Simulation summary

r2SCAN gives MgCr2Ir3 (P4/mmm) a modulus of the Cr atomic spin moment with SO coupling of 2.49 μ_B.
r2SCAN gives VRhIr2 (Cmcm) a Bader volume averaged over V sites of 8.6 Å³, a Bader volume averaged over Rh sites of 13.9 Å³ and a Bader volume averaged over Ir sites of 16.0 Å³.